First-principles data

With scalar-relativistic ωB97M-V, we obtain for the rubidium–molybdenum neutral-atom pair in isolation (lowest potential curve found, separated-atom asymptote set to zero) (remark: not checked against measurements) an interaction energy at a separation of 0.3 Å of 9620.9 eV, an interaction energy at a separation of 0.4 Å of 4533.6 eV, an interaction energy at a separation of 0.45 Å of 3279.5 eV, an interaction energy at a separation of 0.5 Å of 2339.8 eV, an interaction energy at a separation of 0.6 Å of 1278.3 eV and an interaction energy at a separation of 0.7 Å of 764.5 eV.
With r2SCAN molecular dynamics, we obtain for one impact of a neutral 6.8 eV Xe atom on bare Pt(111) (incident at 30° from the normal, on a line that passes 1.73 Å from Pt at the top and 1.21 Å from Pt at the top, slab at 0 K, depths below the host's highest atom, negative above it) (remark: one trajectory, not a mean) a projectile's kinetic energy 1.3 fs into the simulation of 6.86 eV, a projectile's kinetic energy 24 fs into the simulation of 6.91 eV, a projectile's kinetic energy 44.4 fs into the simulation of 6.89 eV, a projectile's kinetic energy 65 fs into the simulation of 6.55 eV, a projectile's kinetic energy 86.6 fs into the simulation of 5.25 eV and a projectile's kinetic energy 113.4 fs into the simulation of 1.80 eV.
With r2SCAN ΔSCF on r2SCAN+rVV10 geometries, we obtain for a C atom (bonded to 3 H and C; 2.8 Å above the adsorbate-free surface's top heavy atom; one of 2 alike) of intact adsorbed tBuCOOH on bare, unpassivated (100) TiN (0.86 nm⁻² coverage) (remark: not checked against measurements; at best metastable, as a reacted form is lower) an initial-state part of the C 1s shift (relative to C bonded to 3 H and C in gaseous tBuCOOH, after adding the adsorbate-free surface's work function) of -0.10 eV.
With LDA on r2SCAN+rVV10 geometries, we obtain for a slab model of the monoclinic HfO2 (001) surface (P21/c, free-standing, 2 cation layers) (H2O adsorbed on both faces, 2 per 26 Å² on each) (remark: not checked against measurements) an E_form from bulk monoclinic P21/c and free molecular H2O at 0 K of -334.8 meV per cation.